DFT results

Sn4GeTe5 (R-3m, No. 166) | GAM | C33: 54.27 GPa | C44: 29.87 GPa | Poisson's ratio (Voigt–Reuss–Hill average): 0.197 | polycrystalline longitudinal sound velocity: 3.317 km s⁻¹ | isotropic aggregate V_S: 2.038 km s⁻¹ | Θ_D (elastic): 204.7 K [experimental value: Sn0.8Ge0.2Te (alloy, NaCl type, Fm-3m): Debye temperature = 130 K (powder, effective value for Sn atoms, cubic phase, p-type, Mössbauer recoilless fraction)]
LiSrTlCl6 (P312, No. 149) | r2SCAN+D4 | directionally averaged hole effective mass (harmonic mean): 1.430 m₀
InAuZrCl6 (P3m1) | WC | calculated band gap: 1.7 eV
IrNiGe (P4/nmm) | SevenNet-0 (machine-learned potential) (remark: doubtful: it relaxed to a cell whose proportions differ from the given one's by over 8%; without LO-TO splitting) | highest Γ-point phonon frequency: 341 1/cm
ZnMoN2 (P63/mmc), +1% biaxial strain in the (0001) plane | AM05 | E_strained − E_unstrained: 3.716 meV per atom | mean in-plane stress σ_∥ (positive = tensile): 6.303 GPa
AgCuZnGeSe4 (I-4, No. 82) | r2SCAN | CBM effective mass: 0.06 m₀
orthorhombic NiGe (Pnma), -0.8% biaxial strain in the (010) plane | r2SCAN | density of states within about 0.2 eV of the Fermi energy: 0.298 states/eV per atom | E_strained − E_unstrained: 0.729 meV per atom | mean in-plane stress σ_∥ (positive = tensile): -1.335 GPa
PdZr2 (I4/mcm, No. 140) | r2SCAN+SOC | ΔE_f: -0.5 eV per atom
Sr2Ge3Al5 (P-4m2, No. 115) | r2SCAN | intrinsic resistivity at 300 K: 37 uOhm cm
Ti4AgAl3 (Pmmm, No. 47) | r2SCAN | density of states within about 0.2 eV of the Fermi energy: 0.910 states/eV per atom
BeZn2STe2 (P63mc, No. 186), -3% biaxial strain in the (11-20) plane | HSE12s | calculated minimum direct energy gap: 1.452 eV
CoAg7 (Fmmm, No. 69) | r2SCAN+rVV10 | mean atomic volume: 16 Å³ per atom